We ran transition-state theory on rev-vdW-DF2//r²SCAN+rVV10 on tris(cyclopentadienyl)lanthanum adsorbed on a full inhibitor layer of (dimethylamino)trimethylsilane (bound by SiMe3(NMe2) → SiC5H14N* + ½ H2; 2.0 per nm²), less one molecule per cell, on bare W(110) (1.48 nm² cell) (remark: not checked against measurements; with estimated vibrations) and found that its activation energy for molecular desorption from the Arrhenius equation at 250 °C is 2.41 eV, its log10 of the molecular desorption rate constant in s⁻¹ at 150 °C is -9.2, its log10 of the molecular desorption rate constant in s⁻¹ at 250 °C is -3.7 and its log10 of the molecular desorption rate constant in s⁻¹ at 350 °C is 0.1.